Calculated properties

We ran DFT (r2SCAN) on the (021) surface of IrPt3Si2 in Pmn21 and found that its surface energy per unit area is 1.88 J/m2. We ran DFT (r2SCAN) on the (100) Ni2B surface in Fm-3m (ISPIN = 1) and found that its surface energy per unit area is 2.55 J/m2. When the (10-12) surface of Mg2Ir3Si in P63/mmc is calculated with DFT (r2SCAN), the surface energy per unit area is 1.66 J/m2. We ran DFT (r2SCAN) on the (111) TiB2O5 surface in Pbcn and found that its surface energy per unit area is 0.55 J/m2. When the (110) alpha-Ce surface in Fm-3m is calculated with DFT (r2SCAN), the surface energy per unit area is 1.20 J/m2. We ran DFT (r2SCAN) on the (011) Cu3MoAsSe3 surface in Pma2 (remark: may be polar) and found that its surface energy per unit area is 0.68 J/m2. When the (0001) surface of Ti6Al4N3 in R-3m is calculated with DFT (r2SCAN), the surface energy per unit area is 1.15 J/m2. When the (101) tetragonal Pt2Si surface is calculated with DFT (r2SCAN), the surface energy per unit area is 1.40 J/m2. When the (110) LiTaTeO6 surface in P42nm is calculated with DFT (r2SCAN), the surface energy per unit area is 1.09 J/m2. We ran DFT (r2SCAN) on the (0001) B10O9N4 surface in P-6 (same orientation, cut at a different position) and found that its surface energy per unit area is 0.05 J/m2. We ran DFT (r2SCAN) on the (001) Lu4Pd3 surface in I4/mmm and found that its surface energy per unit area is 1.04 J/m2. We ran DFT (r2SCAN) on the (0001) surface of TiTa2S6 in P63/mcm and found that its surface energy per unit area is 0.04 J/m2. When the (11-23) Zn3Al3O8 surface in R-3m is calculated with DFT (r2SCAN), the surface energy per unit area is 1.53 J/m2. We ran r2SCAN+rVV10 on the (001) surface of Ga(TeO3)(OH) in P21/m and found that its surface energy per unit area is 0.39 J/m2. We ran DFT (r2SCAN) on the (01-12) surface of ScIn2GaO6 in R3 and found that its surface energy per unit area is 1.36 J/m2. We ran DFT (r2SCAN) on the (01-12) Ag2VO4 surface in R-3m and found that its surface energy per unit area is 0.35 J/m2. When the (210) TaRuSi surface in Pnma is calculated with DFT (r2SCAN), the surface energy per unit area is 2.43 J/m2. We ran DFT (r2SCAN) on the (012) BaIrGa4 surface in Pmma and found that its surface energy per unit area is 0.87 J/m2. We ran DFT (r2SCAN) on the (221) MgMo2Si2 surface in P4/mbm and found that its surface energy per unit area is 2.20 J/m2. We ran DFT (r2SCAN) on the (116) surface of CuAu7 in I4/mmm and found that its surface energy per unit area is 0.96 J/m2. When the (20-21) KXe34F surface in P-6m2 is calculated with r2SCAN+rVV10, the surface energy per unit area is 0.07 J/m2. When the (401) La2BC surface in C2/m is calculated with DFT (r2SCAN), the surface energy per unit area is 0.60 J/m2. When the (10-10) CsBiTe2 surface in P-3m1 is calculated with r2SCAN+rVV10, the surface energy per unit area is 0.32 J/m2. We ran DFT (r2SCAN) on the (11-20) surface of Ti3Co4Ga in R-3m and found that its surface energy per unit area is 2.40 J/m2.